First-principles data

compound	space group	theory	remark	highest phonon wavenumber at q = 0 (without LO–TO splitting) [cm-1]
PbRu2SnO6	P4/mmm	PET-OMat-S (machine-learned potential)	without LO-TO splitting	630